| Formula | Case | Theory | Remark | Desorption energy [eV] |
|---|---|---|---|---|
| otherwise unpassivated GaP(110) surface | reaction Al(CH3)2* → AlCH3* + CH3(g) (desorption of a radical) at a surface P atom, 1.25 nm² slab cell | RPBE//r²SCAN+rVV10 | not checked against measurements | 1.95 |
| otherwise clean InP(110) | reaction C2H5* → C2H5(g) (desorption of a radical) at a surface In atom, a neighbouring P bears nothing, 1.47 nm² cell | r²SCAN+rVV10 | not checked against measurements | 0.80 |